DFT results

We ran optPBE-vdW on CrAuTe4 (space group P2/m) (remark: not the ground state) and found that its calculated band gap is 0.00 eV.
When AlTlBi2 (space group I-42d) is calculated with r2SCAN, the lattice constant a is 6.640 Å, the lattice constant c is 13.21 Å, the density is 7.403 g/cm³ and the mean distance to the nearest neighbour is 2.820 Å.
When LiPd2In (space group Fm-3m) is calculated with PBEsol, the lowest optical phonon at the zone centre (negative if imaginary) is 125.8 cm⁻¹.
We ran BEEF-vdW on Ca2PtBi3 (space group R32) (remark: doubtful: this method may have relaxed the cell to another structure than the given one) and found that its formation energy is -0.43 eV per atom.